| Crystal | Symmetry | System | Functional | Remark | Result |
|---|---|---|---|---|---|
| AlPd2Ta | P4/mmm | +1% biaxial strain in the (001) plane | HISS+SOC | - | mean density of states in a window of roughly ±0.2 eV centred on EF 0.479 states/eV per atom; mean carrier speed at the Fermi energy 6.331 10⁵ m/s; E(ε) − E(0) 1.348 meV atom⁻¹; avg. in-plane stress (+ = tension) 2.011 GPa |
| N3Ta2V | R32 | - | GGA-PBEsol | - | mean density of states in a window of roughly ±0.2 eV centred on EF 0.059 states/eV per atom; Hill shear modulus 248.7 GPa; VRH Young's modulus 605.5 GPa; C11 645.3 GPa; C12 220.2 GPa; C13 156.2 GPa |
| CdPtSn2O6 | Cmmm | at 1.5 GPa | optB88-vdW | - | mean density of states in a window of roughly ±0.2 eV centred on EF 0.078 states/eV per atom |
| AgAuCu2Sn2 | I4mm | +5.4% shear strain between [110] and [001] | GGA-PBEsol | - | mean density of states in a window of roughly ±0.2 eV centred on EF 0.304 states/eV per atom; E(ε) − E(0) 3.337 meV atom⁻¹; tangential stress 1.043 GPa |
| Ti2InN | R3m | on the lattice of Hf2InN | MS-B86bl | - | mean density of states in a window of roughly ±0.2 eV centred on EF 0.640 states/eV per atom; mean carrier speed at the Fermi energy 2.633 10⁵ m/s |
| C2Ge2Hf3Ti | P3m1 | - | optB88-vdW | doubtful | mean density of states in a window of roughly ±0.2 eV centred on EF 0.379 states/eV per atom |
| AgInSeTe | R3m | - | GGA-PBEsol | - | mean density of states in a window of roughly ±0.2 eV centred on EF 0.061 states/eV per atom |
| HfN4WZr2 | Pmm2 | - | r²SCAN | - | mean density of states in a window of roughly ±0.2 eV centred on EF 0.355 states/eV per atom |
| AgGa2LaPd | I-4m2 | - | r2SCAN+SOC | - | mean density of states in a window of roughly ±0.2 eV centred on EF 0.755 states/eV per atom |
| CaInMgZn2 | I-4m2 | on the lattice of CaMgZn2Al | r²SCAN | - | mean density of states in a window of roughly ±0.2 eV centred on EF 0.436 states/eV per atom |
| CTaV | Cm | - | DFT-LDA | - | mean density of states in a window of roughly ±0.2 eV centred on EF 0.496 states/eV per atom |
| BiNbTiV | I4/mmm | +0.5% biaxial strain in the (100) plane | r2SCAN+SOC | - | mean density of states in a window of roughly ±0.2 eV centred on EF 0.714 states/eV per atom |
| O2Ti3VZr2 | Imm2 | -3.6% uniaxial strain along [010] | PBEsol+U | - | mean density of states in a window of roughly ±0.2 eV centred on EF 0.602 states/eV per atom |
| HfMoN4Zr2 | P-6m2 | - | DFT-LDA | - | mean density of states in a window of roughly ±0.2 eV centred on EF 0.504 states/eV per atom |
| Ag2CuIn | P4/mmm | - | DFT-LDA | - | mean density of states in a window of roughly ±0.2 eV centred on EF 0.280 states/eV per atom; mean carrier speed at the Fermi energy 11.71 10⁵ m/s |
| Fe2Co3Ge | P-3m1 | - | DFT-LDA | - | mean density of states in a window of roughly ±0.2 eV centred on EF 0.788 states/eV per atom; spin polarization around the Fermi energy -54.39 %; largest local magnetic moment (spin contribution) 2.949 Bohr magnetons |
| La2InCd | P4/mmm | - | SCAN+rVV10 | - | mean density of states in a window of roughly ±0.2 eV centred on EF 1.012 states/eV per atom; mean carrier speed at the Fermi energy 2.576 10⁵ m/s |
| L12 ZnPt3 | Pm-3m | - | r2SCAN+rVV10 | - | mean density of states in a window of roughly ±0.2 eV centred on EF 0.819 states/eV per atom; mean carrier speed at the Fermi energy 4.706 10⁵ m/s |
| CuGaNi | Amm2 | - | r²SCAN | - | mean density of states in a window of roughly ±0.2 eV centred on EF 0.364 states/eV per atom |
| Mg2ScCu | I4/mmm | - | r²SCAN | - | mean density of states in a window of roughly ±0.2 eV centred on EF 0.668 states/eV per atom |
| Mn3V2 | I4/mmm | on the lattice of V2Ru3 | PBEsol+SOC | doubtful | mean density of states in a window of roughly ±0.2 eV centred on EF 0.947 states/eV per atom; largest local magnetic moment (spin contribution) 1.953 Bohr magnetons; maximum magnitude of the site-projected orbital moment 0.020 Bohr magnetons |
| Ag6Si | C2/m | - | GGA-PBEsol | - | mean density of states in a window of roughly ±0.2 eV centred on EF 0.247 states/eV per atom; Hill shear modulus 26.99 GPa; VRH Young's modulus 75.21 GPa; Poisson's ratio (Voigt–Reuss–Hill average) 0.393; vL (polycrystal) 3.958 km/s; transverse wave speed cT in a polycrystalline solid 1.660 km/s |
| P3Sc4Se | Pm-3m | on the lattice of Sc4As3Se | GGA-PBEsol | - | mean density of states in a window of roughly ±0.2 eV centred on EF 0.223 states/eV per atom |
| CaFe2Si2 | I4/mmm | +1% uniaxial strain along [100] | DFT-LDA | - | mean density of states in a window of roughly ±0.2 eV centred on EF 0.922 states/eV per atom; spin polarization around the Fermi energy -54.38 %; largest local magnetic moment (spin contribution) 1.359 Bohr magnetons |